## Si-I, Co substitutional, 1 in every 32 substituted
mBJ results
theoretical largest energy gap near the Fermi level: 0.469 eV
theoretical energy separation between the highest filled and lowest empty states: 0.000 eV
observed: undoped Si (diamond structure, Fd-3m): band gap 1.12 eV

## B2GeNb4Sn [P-6m2]
HISS results
theoretical band gap: 0.0 eV

## BaSi6 [Cmcm]
r²SCAN results
DOS within ~0.4 eV of EF: 0.305 states/eV per atom

## Cd2Mg2S7Zn3 [P1]
LDA results
theoretical largest energy gap near the Fermi level: 1.733 eV
theoretical energy separation between the highest filled and lowest empty states: 1.733 eV

## D022 Pd3Ta [I4/mmm]
TM results
DOS within ~0.4 eV of EF: 0.392 states/eV per atom

## FeCo2 [C2/m], (110) surface, 10.2 Å film
r²SCAN results
net magnetization: 2.2 Bohr magnetons per atom

## 4H(a)-Se2Ta, Ru atom occupying a Ta lattice site (site 1 of 3), 1 in every 16 substituted
r2SCAN+D3(BJ) results
average distance from the dopant site to its 6 nearest neighbors: 2.539 angstrom

## SnTe4Zr [Imma], (110)-oriented surface, d_slab = 14.0 Å
r2SCAN+SOC results
ionization energy: 5.4 eV

## S5Ti [Cmcm], sheet, 1 layer thick
HSE06+D3(BJ) results
cleaving energy: 0.5 J/m²

## SnTe [Pnma], Pb atom occupying a Sn lattice site, 1 in every 16 substituted
HSE results
theoretical largest energy gap near the Fermi level: 0.522 eV
theoretical energy separation between the highest filled and lowest empty states: 0.522 eV
observed: undoped SnTe (Fm-3m): band gap 0.18 eV

## AlF6NaTl2 [Fm-3m]
GGA-PBEsol results
effective mass of electrons: 0.46 m0

## tetragonal AgCl2Cs, (100)-oriented surface, d_slab = 9.9 Å
PET-OMAD-S (machine-learned potential) results
surface energy σ: 0.2 J/m²

## Ga3InLa4 [R-3m], (11-20)-oriented surface, d_slab = 8.0 Å
r²SCAN results
mean nearest-neighbour distance: 3.212 angstrom
minimum interatomic distance: 3.174 angstrom

## NiSe4Y5 [I4/m], (110)-oriented surface, d_slab = 12.6 Å
GGA-PBEsol results
DOS within ~0.2 eV of EF: 0.739 states/eV per atom

## TaNb4Si3 [C2/c], neutral Nb-on-Ta antisite, 32-atom cell
HSE results
DOS within ~0.4 eV of EF: 0.412 states/eV per atom

## LaMg5Sr4 [P4/mmm], (101)-oriented surface, d_slab = 12.0 Å
WC results
DOS within ~0.2 eV of EF: 0.937 states/eV per atom